Simulation summary

Crystal, Symmetry, Case, Functional, Remark, Result
Ta₃Zn, Pm-3n, -, r2SCAN meta-GGA, -, average volume per atom 17 Å³ per atom
K₂NaLaF₆, I4/m, -, M05, -, theoretical energy band gap 9.1 eV
PtPdLiGa, P4mm, -, PBEsol+DMFT, -, largest screened d-shell local moment in the paramagnetic phase 0.009 μB; maximum equal-time d-shell moment 0.654 μB; ratio of the quasiparticle effective mass to the band mass 1.006
V₄CdO₁₀, Amm2, "uniaxial ε_[001] = +1.5%, ε⊥ = 0", HSE12, -, maximum atom-resolved spin moment 0.787 μB
SrPd₅Ga₂, Immm, -, r2SCAN meta-GGA, -, DOS within ~0.2 eV of EF 0.286 states/eV per atom
Y2P, P4/nmm, -, vdW-DF-cx, -, DOS within ~0.2 eV of EF 0.717 states/eV per atom
Mg₅SSeTe₃, R3m, -, DFT-LDA, -, electron effective mass m* 0.21 m_e
KNCO, R3m, -, DFT (PBEsol), without LO-TO splitting, maximum zone-center phonon frequency (no LO-TO splitting) 2203 cm-1
Ga2SeS, P2/m, -, DFT (PBEsol), -, transverse acoustic velocity vT in polycrystalline form 2.263 km/s; Debye temperature derived from elastic moduli 268.4 K
TaMoNiAl, F-43m, +1.5% strain applied along the [001] axis, SOGGA, -, DOS within ~0.2 eV of EF 0.514 states/eV per atom; mean magnitude of the group velocity on the Fermi surface 2.348 10⁵ m/s; strain energy 1.740 meV/atom; σ_uniaxial (tensile > 0) 2.568 GPa
GaO, P4₁2₁2, -, HSE06 hybrid DFT, -, "theoretical direct gap Eg,dir 4.930 eV"
Cu₂V₂Se₃S₃, Pm, "uniaxial ε_[001] = +1.5%, ε⊥ = 0", rev-vdW-DF2, -, DOS within ~0.2 eV of EF 0.615 states/eV per atom; strain energy 1.284 meV/atom; σ_uniaxial (tensile > 0) 1.542 GPa